Computed values

r2SCAN molecular dynamics gives one impact of a neutral 25 eV Ar atom on H-terminated Si(100)-(2×1) with 3.4 H per nm² replaced by F (incident along the surface normal, on a trajectory passing 1.44 Å from the F atom 1.5 Å above the top and 1.75 Å from the Si atom at the top, substrate at 0 K) (remark: not checked against measurements; one trajectory, not a mean) a number of the slab's bonds left broken (between the atoms that remain, after relaxing) of 2 and a number of new bonds in the slab (between the atoms that remain, after relaxing) of 1.